Formula & Space group & Theory & Remark & Result \\
\hline
BaGe2Sn3 & P6/mmm & SevenNet-0 (machine-learned potential) & without LO-TO splitting & top optical phonon 117 cm-1 \\
rhombohedral Zr₃C₂ & R3̄c, rhombohedral & DFT-r2SCAN & - & energy of formation -0.77 eV/atom \\
rhombohedral CdPb₃S₂Se₂ & R3m, rhombohedral & SG4 & - & volume 25.3 Å³/atom \\
FrNiH & Cmcm & DFT-r2SCAN & - & density of states within about 0.2 eV of the Fermi level 0.357 states/eV per atom \\
cubic Ni₄RuTa & F4̄3m, cubic & DFT-r2SCAN & doubtful; without LO-TO splitting & top optical phonon 427 cm-1 \\
tetragonal ordered LuSi₀.₅Ge₀.₅S & P4̄m2, tetragonal & SG4 & - & theoretical band gap 0.00 eV \\
tetragonal ordered Sr₀.₅Ca₀.₅NbNO₂ & I4mm, tetragonal & Hartree-Fock & - & highest zone-centre vibration of the computed cell 1043 cm⁻¹ \\
orthorhombic HgCu₂GeSe₂Te₂ & Fmm2, orthorhombic & PET-MAD-S 1.6 (machine-learned potential) & - & bulk modulus 54 GPa \\